{"formula": "Ag1 Bi3 Na2 S6", "sg": "C2/m", "xc": "GGA-PBE", "distance from sodium to the closest atom in its first coordination shell [Å]": 2.894, "maximum distance from Na to its first-shell neighbors [Å]": 2.951}
{"formula": "monoclinic Na2CO3", "xc": "GGA-PBE", "distance from sodium to the closest atom in its first coordination shell [Å]": 2.324, "maximum distance from Na to its first-shell neighbors [Å]": 2.726}